Computed values

| compound | space group | system | functional | isotropic ¹⁴N hyperfine coupling a [MHz] | axial ¹⁴N hyperfine coupling b (A∥ = a + 2b) [MHz] | quadrupole coupling eQVzz/h of ¹⁴N [MHz] | net spin on the atom (in its Voronoi cell) [electrons] |
|---|---|---|---|---|---|---|---|
| Si2N2O | Cmc21 | C on N's site, charge 0, spin 1/2, about C1 symmetry, nucleus: N with 3 Si at 1.72 to 1.73 Å, 2.82 Å from the atom with the most spin | PBEsol on HSE06 geometries | 6.76 | 2.00 | -1.97 | 0.039 |